Computed values

Calculations on orthorhombic Fe2CoNiB4 (Amm2) (+0.5% (010) biaxial strain) with DFT (PBEsol) yield a distance from boron to the furthest atom in its first coordination sphere of 2.144 Å and an εzz (z normal to the (010) plane) of -0.589 %.

Calculations on C6H6BIO2 (P-1) with HSE06+D3 yield a distance from boron to the furthest atom in its first coordination sphere of 1.364 Å.

With DFT (r2SCAN), we obtain for TiVB2 (Pmc21) (at 15 GPa) a distance from boron to the furthest atom in its first coordination sphere of 1.763 Å and a ΔV/V0 of -5.360 %.

With DFT (r2SCAN), we obtain for V3B4 (Immm) (at 2 GPa) a distance from boron to the furthest atom in its first coordination sphere of 1.752 Å and a ΔV/V0 of -0.680 %.

Calculations on CrB-type MnB (+1% (001) biaxial strain) with DFT (PBEsol) yield a distance from boron to the furthest atom in its first coordination sphere of 1.798 Å and an εzz (z normal to the (001) plane) of -0.695 %.

Calculations on orthorhombic Zr2B3 (Cmcm) (uniaxial strain ε = -1% along [001]) with DFT (r2SCAN) yield a distance from boron to the furthest atom in its first coordination sphere of 1.849 Å and a ⟨ε⊥⟩ of 0.153 %.

Calculations on PdPtB (P2/m) (+1.5% biaxial strain in the (001) plane) with DFT (r2SCAN) yield a distance from boron to the furthest atom in its first coordination sphere of 2.182 Å and an εzz (z normal to the (001) plane) of -2.170 %.

Calculations on orthorhombic Cr2B (+1.2% (001) biaxial strain) with DFT (r2SCAN) yield a distance from boron to the furthest atom in its first coordination sphere of 2.209 Å and an εzz (z normal to the (001) plane) of -0.638 %.

Calculations on C6H8B2O4 (P-1) with HSE06+D3 yield a distance from boron to the furthest atom in its first coordination sphere of 1.559 Å.

With DFT (r2SCAN), we obtain for CoB (Pnma) a distance from boron to the furthest atom in its first coordination sphere of 2.128 Å.

With DFT (r2SCAN), we obtain for Hf2B3C (Imm2) (-3% uniaxial strain along [010]) a distance from boron to the furthest atom in its first coordination sphere of 1.803 Å and a ⟨ε⊥⟩ of 0.804 %.

Calculations on orthorhombic SrIr2B2 (Fddd) with DFT (r2SCAN) yield a distance from boron to the furthest atom in its first coordination sphere of 2.161 Å.

With r2SCAN+D3(BJ), we obtain for triclinic C6H2B2Cl2O4 (P-1) (under an applied pressure of 4 GPa) a distance from boron to the furthest atom in its first coordination sphere of 1.378 Å and a ΔV/V0 of -16.82 %.

Calculations on orthorhombic MnB4 (Pnnm) with DFT (PBEsol) yield a distance from boron to the furthest atom in its first coordination sphere of 2.133 Å.

Calculations on Mn3B4 (Immm) (-0.8% biaxial strain in the (100) plane) with DFT (PBEsol) yield a distance from boron to the furthest atom in its first coordination sphere of 1.748 Å and an εzz (z normal to the (100) plane) of 0.696 %.

Calculations on orthorhombic B6NP5 (Pmm2) (+1.5% (001) biaxial strain) with hybrid DFT (HSE06) yield a distance from boron to the furthest atom in its first coordination sphere of 1.979 Å and an εzz (z normal to the (001) plane) of -0.671 %.

Calculations on GaB3N4 (Imm2) with r2SCAN+D3(BJ) yield a distance from boron to the furthest atom in its first coordination sphere of 1.585 Å.

With HSE06+D3, we obtain for triclinic C17H22B10 (P-1) (under an applied pressure of 2 GPa) a distance from boron to the furthest atom in its first coordination sphere of 1.183 Å and a ΔV/V0 of -11.46 %.

Calculations on FeCoNi6B4 (Amm2) with DFT (r2SCAN) yield a distance from boron to the furthest atom in its first coordination sphere of 2.196 Å.

With DFT (r2SCAN), we obtain for orthorhombic Nb3B4 (Immm) (+2% (100) biaxial strain) a distance from boron to the furthest atom in its first coordination sphere of 1.854 Å and an εzz (z normal to the (100) plane) of -1.013 %.

With DFT (PBEsol), we obtain for orthorhombic CoNiB (Aem2) (-0.75% (100) biaxial strain) a distance from boron to the furthest atom in its first coordination sphere of 2.120 Å and an εzz (z normal to the (100) plane) of 0.669 %.

With DFT (r2SCAN), we obtain for orthorhombic La2Fe2CoPtB4 (C222) (uniaxial strain ε = +1.5% along [001]) a distance from boron to the furthest atom in its first coordination sphere of 2.122 Å and a ⟨ε⊥⟩ of -0.349 %.

With HSE06+D3, we obtain for triclinic C4H16B5NO11 (P1) (-1.5% (001) biaxial strain) a distance from boron to the furthest atom in its first coordination sphere of 1.479 Å.

With DFT (r2SCAN), we obtain for orthorhombic B7N3P3As (Imm2) (uniaxial strain ε = +2.4% along [001]) a distance from boron to the furthest atom in its first coordination sphere of 1.976 Å and a ⟨ε⊥⟩ of -0.439 %.